DFT results

PBEsol gives SrHg3 intermetallic (space group P6_3/mmc, #194) a density of states within about 0.4 eV of the Fermi level of 0.516 states/eV per atom.